First-principles data

## rock-salt InN (Fm-3m), (110) surface, 6.6 Å film
DFT-PBEsol results
nearest-neighbor distance averaged over all atoms: 2.211 Å
z_max − z_min of the slab's atomic positions: 4.820 Å
minimum nearest-neighbour distance: 2.181 Å